transition-state theory on HSE06-D3(BJ)//r2SCAN+rVV10 run on amorphous SiO2 surface with an OH density of 4.1 nm⁻², reaction O-[C5H13O2Si]* + Mo(NtBu)2(NMe2)2 → O-Mo(NtBu)2(NMe2)* + [C5H13O2Si]NMe2 (Mo(NtBu)2(NMe2)2 = bis(tert-butylimido)bis(dimethylamido)molybdenum) at a full inhibitor layer of trimethoxy(propyl)silane (bound by Si(nPr)(OMe)3 + H* → SiC5H13O2* + CH4O; 2.8 per nm²), less one molecule per cell,, 1.45 nm² cell, gas at 10 Pa (remark: not checked against measurements; an unconfirmed saddle; one patch of a glass that a learned potential made; the slab has a lower form; with estimated vibrations) finished: lg(k/s⁻¹) for the reaction starting from the adsorbed state, 250 °C = -15.5
transition-state theory on optB88-vdW//r2SCAN+rVV10 run on amorphous HfO2 with 6.7 OH per nm², reaction PhSH → SPh* + H* (by S-H scission; PhSH = benzenethiol), 1.19 nm² cell, gas at 10 Pa (remark: r2SCAN+rVV10 missed its lab check on sticking probabilities; one patch of a glass that a learned potential made; with estimated vibrations) finished: lg(k/s⁻¹) for the reaction starting from the adsorbed state, 250 °C = 12.0
transition-state theory on rev-vdW-DF2//r2SCAN+rVV10 run on β-Si3N4(0001) surface terminated with 6.0 OH nm⁻² and 6.0 NH nm⁻², reaction O-H* + Hf(NMe2)4 → O-Hf(NMe2)3* + HNMe2 (Hf(NMe2)4 = tetrakis(dimethylamido)hafnium) at a full inhibitor layer of bis(dimethylamino)dimethylsilane (bound by SiMe2(NMe2)2 + H* → SiC4H12N* + C2H7N; 2.0 per nm²), less one molecule per cell,, 1.50 nm² cell, gas at 10 Pa (remark: not checked against measurements; an unconfirmed saddle; the slab has a lower form; with estimated vibrations) finished: lg(k/s⁻¹) for the reaction starting from the adsorbed state, 250 °C = 11.7, log10 of the reverse rate constant in s⁻¹ at 250 °C = 10.8, log10 of the reactive sticking coefficient at 250 °C = 0.0
transition-state theory on HSE06-D3(BJ)//r2SCAN+rVV10 run on amorphous Al2O3 surface with an OH density of 7.2 nm⁻², reaction O-H* + Mo(NtBu)2(NMe2)2 → O-Mo(NtBu)(NHtBu)(NMe2)2* (Mo(NtBu)2(NMe2)2 = bis(tert-butylimido)bis(dimethylamido)molybdenum), 2.22 nm² cell, gas at 10 Pa (remark: r2SCAN+rVV10 missed its lab check on sticking probabilities; a lower path may exist; a proton moves first, over the path's highest saddle; includes a surface proton's move; one patch of a glass that a learned potential made; the slab has a lower form) finished: lg(k/s⁻¹) for the reaction starting from the adsorbed state, 250 °C = 12.8
transition-state theory on rev-vdW-DF2//r2SCAN+rVV10 run on bare ruthenium(0001), reaction HfCp(NMe2)3 → Hf(C5H5)(NMe2)2* + NMe2* (HfCp(NMe2)3 = (cyclopentadienyl)tris(dimethylamido)hafnium) at a full inhibitor layer of methanesulfonic acid (bound by MeSO3H → CH3SO3* + ½ H2; 5.7 per nm²), 1.57 nm² cell, gas at 10 Pa (remark: not checked against measurements; a structure isn't fully relaxed; an inhibitor lifts off the surface, over an unknown barrier; from a constrained structure, not a true saddle; includes a rearrangement of the surface; its electronic state is in doubt; the inhibitors move aside, over an unknown barrier; with estimated vibrations) finished: lg(k/s⁻¹) for the reaction starting from the adsorbed state, 250 °C = -32.2
transition-state theory on optB88-vdW//r2SCAN+rVV10 run on bare molybdenum(110), reaction MoO2(acac)2 → MoO(acac)2* + O* (MoO2(acac)2 = bis(acetylacetonato)dioxomolybdenum) at a full inhibitor layer of butanethiol (bound by BuSH → C4H9S* + ½ H2; 5.9 per nm²), less one molecule per cell,, 1.54 nm² cell, gas at 10 Pa (remark: not checked against measurements; from a constrained structure, not a true saddle; the inhibitors move aside, over an unknown barrier; the top may be a constrained point on the way into the layer; with estimated vibrations) finished: lg(k/s⁻¹) for the reaction starting from the adsorbed state, 250 °C = -12.6
transition-state theory on HSE06-D3(BJ)//r2SCAN+rVV10 run on amorphous TiO2 surface with an OH density of 4.1 nm⁻², reaction O-[C5H13O2Si]* + MoCl5 → O-MoCl4* + [C5H13O2Si]Cl at a full inhibitor layer of trimethoxy(propyl)silane (bound by Si(nPr)(OMe)3 + H* → SiC5H13O2* + CH4O; 2.0 per nm²), 1.46 nm² cell, gas at 10 Pa (remark: not checked against measurements; an unconfirmed saddle; one patch of a glass that a learned potential made; with estimated vibrations) finished: lg(k/s⁻¹) for the reaction starting from the adsorbed state, 400 °C = -1.0
transition-state theory on rev-vdW-DF2//r2SCAN+rVV10 run on amorphous WO3, OH coverage 4.1 nm⁻² (native WOx model), reaction Hf(NMe2)4 → HfC8H24N4(H2)* (in which the surface's O-H bond parts, with what it took from the surface in brackets; Hf(NMe2)4 = tetrakis(dimethylamido)hafnium) at a full inhibitor layer of acetic acid (bound by AcOH + OH* → C2H3O2* + H2O; 3.4 per nm²), less one molecule per cell,, 1.46 nm² cell, gas at 10 Pa (remark: not checked against measurements; one patch of a glass that a learned potential made; with estimated vibrations) finished: lg(k/s⁻¹) for the reaction starting from the adsorbed state, 250 °C = 5.4
transition-state theory on HSE06-D3(BJ)//r2SCAN+rVV10 run on H/Si(110) (1 H on each first-layer Si), reaction Si-H* + SiH3Cl → Si-SiH2Cl* + H2, 1.25 nm² cell, gas at 10 Pa (remark: r2SCAN+rVV10 missed its lab check on sticking probabilities; with estimated vibrations) finished: lg(k/s⁻¹) for the reaction starting from the adsorbed state, 250 °C = -8.1
transition-state theory on rev-vdW-DF2//r2SCAN+rVV10 run on bare tungsten(110), reaction Hf(OiPr)4 → Hf(OiPr)3* + OiPr* (Hf(OiPr)4 = tetraisopropoxohafnium) at a full inhibitor layer of acetylacetone (enol) (bound by Hacac → C5H7O2* + ½ H2; 2.7 per nm²), 1.48 nm² cell, gas at 10 Pa (remark: not checked against measurements; an unconfirmed saddle; with estimated vibrations) finished: lg(k/s⁻¹) for the reaction starting from the adsorbed state, 250 °C = -18.3
transition-state theory on HSE06-D3(BJ)//r2SCAN+rVV10 run on amorphous Ta2O5 surface with an OH density of 4.7 nm⁻², reaction O-H* + MoCl5 → O-MoCl4* + HCl at a full inhibitor layer of butanethiol (bound by BuSH + OH* → C4H9S* + H2O; 3.1 per nm²), 1.27 nm² cell, gas at 10 Pa (remark: not checked against measurements; from a constrained structure, not a true saddle; one patch of a glass that a learned potential made; the reference layer relaxed to a lower form; the slab has a lower form; with estimated vibrations) finished: lg(k/s⁻¹) for the reaction starting from the adsorbed state, 400 °C = 9.1
transition-state theory on HSE06-D3(BJ)//r2SCAN+rVV10 run on hydroxylated m-ZrO2(-111) with 4.5 × 10¹⁴ bridging OH/cm², reaction aniline → NHPh* + H* (by N-H scission), 1.33 nm² cell, gas at 10 Pa (remark: r2SCAN+rVV10 missed its lab check on sticking probabilities; includes a rearrangement of the surface; with estimated vibrations) finished: lg(k/s⁻¹) for the reaction starting from the adsorbed state, 250 °C = 4.8
transition-state theory on optB88-vdW//r2SCAN+rVV10 run on OH-terminated wz-CoO(0001), 5.7 bridge-bonded OH per nm², a model for cobalt's native oxide, reaction H2 → H* + H*, 1.40 nm² cell, gas at 10 Pa (remark: r2SCAN+rVV10 missed its lab check on barriers; this method nearly closes the oxide's gap; with estimated vibrations) finished: lg(k/s⁻¹) for the reaction starting from the adsorbed state, 250 °C = 7.9
transition-state theory on optB88-vdW//r2SCAN+rVV10 run on bare TiN(100), reaction [C4H9S]* + RuCp2 → C5H5* + [C4H9S]Ru(C5H5) (RuCp2 = bis(cyclopentadienyl)ruthenium) at a full inhibitor layer of butanethiol (bound by BuSH → C4H9S* + ½ H2; 5.6 per nm²), 1.78 nm² cell, gas at 10 Pa (remark: not checked against measurements; from a constrained structure, not a true saddle; the reference layer relaxed to a lower form; with estimated vibrations) finished: lg(k/s⁻¹) for the reaction starting from the adsorbed state, 250 °C = -54.9